Crystal & System & Functional & Remark & Result \\
\hline
a-SiO$_{2}$ functionalized with OH at 4.1 groups/nm² & C atom (in C8H18N2W; bonded to 3 H and C; one of 6 alike) of the adsorbed product of the step O-H* + O-W(NtBu)2(NMe2)* → (O)2W(NtBu)2* + HNMe2 (earlier: W(NtBu)2(NMe2)2 binds at O-H and loses NMe2 as HNMe2), at a coverage of 0.69/nm² & PBEsol ΔSCF on r²SCAN+rVV10 geometries & its lab check passed, but had no case like this; one small patch, and a learned potential made the glass; the surface is metastable, as it has a lower form; the product may have lower forms & C 1s binding energy (referenced to the vacuum level of the adsorbate-free surface, calibrated to one measured line) 289.80 eV \\
unpassivated silicon (100) in the p(2×2) tilted-dimer structure & C atom (bonded to 2 H, N and C; one of 2 alike) of intact adsorbed HNEt2, at a coverage of 0.85/nm² & r²SCAN ΔSCF on r²SCAN+rVV10 geometries & - & C 1s binding energy (referenced to the vacuum level of the adsorbate-free surface, calibrated to one measured line) 291.50 eV \\
clean (001) face of TiSi$_{2}$ in the C54 structure & C atom (bonded to 3 H and Pt; one of 2 alike) of intact adsorbed Pt(MeCp)Me3, at a coverage of 0.64/nm² & RPBE ΔSCF on r²SCAN+rVV10 geometries & its lab check passed, but had no case like this; the thin slab distorts; the surface is metastable, as it has a lower form; partly dissociated, with a bond stretched by over 18%; at best metastable, as a reacted form is lower & C 1s binding energy (referenced to the Fermi level, calibrated to one measured line) 283.28 eV \\
Ru(0001) slab with an ordered (2×2) overlayer of O adatoms in threefold hcp positions (¼ monolayer) & C atom (bonded to 3 H and B; C-B 1.61 Å; one of 2 alike) of intact adsorbed BMe3, at a coverage of 0.99/nm² & r²SCAN ΔSCF on r²SCAN+rVV10 geometries & its lab check passed, but had no case like this & C 1s binding energy (referenced to the Fermi level, calibrated to one measured line) 282.48 eV \\
adsorbate-free W (110) facet & C atom (in C3H9Si; bonded to 3 H and Si, and to W of the surface; one of 2 alike) of the adsorbed product of the step SiMe3(NMe2) → SiMe3* + NMe2*, at a coverage of 0.88/nm² & RPBE ΔSCF on r²SCAN+rVV10 geometries & its lab check passed, but had no case like this; the product may have lower forms & C 1s binding energy (referenced to the Fermi level, calibrated to one measured line) 284.00 eV \\
Ir(111), with a quarter layer of O in fcc hollows (2×2) & C atom (bonded to 2 H, C and Ga; one of 3 alike) of intact adsorbed GaEt3, coverage 0.98 per nm² & PBEsol ΔSCF on r²SCAN+rVV10 geometries & its lab check passed, but had no case like this; at best metastable, as a reacted form is lower & C 1s binding energy (referenced to the Fermi level, calibrated to one measured line) 282.93 eV \\
amorphous Al2O3 with 7.2 OH per nm² & C atom (bonded to 3 H and C) of intact adsorbed BuOH, coverage 0.90 per nm² & PBEsol ΔSCF on r²SCAN+rVV10 geometries & one small patch, and a learned potential made the glass; the surface is metastable, as it has a lower form & C 1s binding energy (referenced to the vacuum level of the adsorbate-free surface, calibrated to one measured line) 290.05 eV \\
bare Mo(110) & C atom (in C4F4; bonded to F and 2 C, and to Mo of the surface) of reacted hexafluorobutadiene (split into C4F4 (on Mo) and 2 × F (on Mo)), coverage 0.89 per nm² & PBEsol ΔSCF on r²SCAN+rVV10 geometries & its lab check passed, but had no case like this; other products may be lower & C 1s binding energy (referenced to the Fermi level, calibrated to one measured line) 286.29 eV \\
clean GaAs(110) slab & C atom (bonded to 2 H, C and S) of intact adsorbed EtSH, at a coverage of 0.74/nm² & r²SCAN ΔSCF on r²SCAN+rVV10 geometries & its lab check passed, but had no case like this; less sure, as electrons probably drifted into a level that the hole pulls down & C 1s binding energy (referenced to the vacuum level of the adsorbate-free surface, calibrated to one measured line) 290.77 eV \\
clean MgO(100) slab & C atom (bonded to H, 2 C and Zr; one of 5 alike) of intact adsorbed ZrCp(NMe2)3, at a coverage of 0.71/nm² & PBEsol ΔSCF on r²SCAN+rVV10 geometries & its lab check passed, but had no case like this; a bond of the surface opens & C 1s binding energy (referenced to the vacuum level of the adsorbate-free surface, calibrated to one measured line) 289.03 eV \\
HfO$_{2}$($\bar{1}$11) (monoclinic, clean surface) & C atom (in C5H7O2; bonded to H and 2 C) of reacted acetylacetone (enol) (split into C5H7O2 (on Hf) and H (on O)), at a coverage of 0.76/nm² & HSE06 ΔSCF on r²SCAN+rVV10 geometries & its lab check passed, but had no case like this; other products may be lower & C 1s binding energy (referenced to the vacuum level of the adsorbate-free surface, calibrated to one measured line) 289.56 eV \\
InGaZnO$_{4}$ (amorphous, bare surface) & C atom (in C2H5Zn; bonded to 2 H, C and Zn) of reacted ZnEt2 (split into C2H5Zn (on O) and C2H5 (on In)), at a coverage of 0.86/nm² & PBEsol ΔSCF on r²SCAN+rVV10 geometries & its lab check passed, but had no case like this; one small patch, and a learned potential made the glass; other products may be lower & C 1s binding energy (referenced to the vacuum level of the adsorbate-free surface, calibrated to one measured line) 288.94 eV \\
clean AlN(10$\bar{1}$0) slab & C atom (in C2H5O; bonded to 3 H and C) of reacted EtOH (split into C2H5O (on Al) and H (on N)), at a coverage of 1.08/nm² & r²SCAN ΔSCF on r²SCAN+rVV10 geometries & its lab check passed, but had no case like this; other products may be lower & C 1s binding energy (referenced to the vacuum level of the adsorbate-free surface, calibrated to one measured line) 289.75 eV \\
clean RuAl(110) slab & C atom (bonded to N and 3 C) of intact adsorbed tBuNH2, at a coverage of 1.00/nm² & PBEsol ΔSCF on r²SCAN+rVV10 geometries & its lab check passed, but had no case like this; the hole is probably overscreened in this small cell & C 1s binding energy (referenced to the Fermi level, calibrated to one measured line) 286.60 eV \\
clean NiSi(010) slab (Miller indices referred to the Pnma cell with b shortest) & C atom (in C10H10Ru; bonded to H and 2 C, and to Si of the surface) of reacted RuCp2 (rearranged), at a coverage of 0.89/nm² & RPBE ΔSCF on r²SCAN+rVV10 geometries & its lab check passed, but had no case like this; the thin slab distorts; the surface is metastable, as it has a lower form; other products may be lower & C 1s binding energy (referenced to the Fermi level, calibrated to one measured line) 284.47 eV \\